DFT results

crystal & space group & system & method & remark & result \\
\hline
antiperovskite La$_3$InC & - & - & MACE-MPA-0 (machine-learned potential) & - & shear modulus (Hill average) 28.99 GPa; Young's modulus (Hill average) 73.13 GPa; elastic constant C11 89.79 GPa; elastic constant C12 31.71 GPa; elastic constant C44 28.96 GPa; Poisson's ratio (Hill average) 0.261 \\
ScTaO$_4$ & No. 15 & - & PBE0 & - & calculated band gap 6.16 eV \\
GeSi$_4$C$_4$Sn & No. 44 & biaxial ε$_∥$ = -1%, (001) plane & MACE-MPA-0 (machine-learned potential) & - & energy relative to the unstrained cell 1.833 meV/atom; mean in-plane stress, positive in tension -2.279 GPa \\
AlBNP & No. 8 & - & rev-vdW-DF2 & - & calculated band gap 0.00 eV \\
MnIrGa2 & P4/mmm & -1% uniaxial strain along [100] & PET-OMat-S (machine-learned potential) & - & volume 14.1 Å³ per atom \\
Pb$_2$CoZnS$_4$ & No. 123 & under 3 GPa pressure & DFT (PBEsol) & - & lattice constant a 4.370 Å; lattice constant c 9.503 Å; density 6.102 g/cm³; mean distance to the nearest neighbour 2.338 Å; shortest distance from Zn to its first shell of neighbours 2.110 Å; longest distance from Zn to its first shell of neighbours 2.110 Å \\
ScIn2GaO6 & R3 & +2% biaxial strain in the (0001) plane & DFT-LDA & - & volume 11.7 Å³ per atom \\
CoSc$_2$SnO$_6$ & No. 187 & - & DFT (PBEsol) & - & calculated band gap 0.00 eV \\
cubic perovskite CsCaCl3 & Pm-3m & - & MACE-MPA-0 (machine-learned potential) & without LO-TO splitting & highest zone-center phonon frequency 228 cm⁻¹ \\
CsLaSn$_2$O$_6$ & No. 121 & - & DFT (PBE) & - & formation energy -1.95 eV per atom \\
ScCu$_2$InO$_4$ & No. 164 & biaxial ε$_∥$ = -1%, (0001) plane & MACE-MPA-0 (machine-learned potential) & without LO-TO splitting & highest zone-center phonon frequency 682 cm⁻¹ \\
HgPb$_2$TeO$_6$ & No. 225 & - & DFT (PBEsol) & - & volume 14.4 Å³ per atom \\
Hg$_2$Mn$_2$SeTe$_3$ & No. 156 & - & DFT (PBE) & doubtful & mean distance to the nearest neighbour 2.878 Å \\
Fe6Co & C2/m & - & PET-OMat-S (machine-learned potential) & - & bulk modulus 143 GPa \\
PbSn$_3$O$_4$ & No. 8 & under 2 GPa pressure & rev-vdW-DF2 & - & calculated band gap 1.22 eV \\
Zn$_2$GaSc$_3$O$_8$ & No. 8 & using the Zn$_2$GaAl$_3$O$_8$ cell parameters & DFT (PBE) & - & mean distance to the nearest neighbour 1.903 Å; mean distance from the Sc site to its first shell of neighbours 2.027 Å \\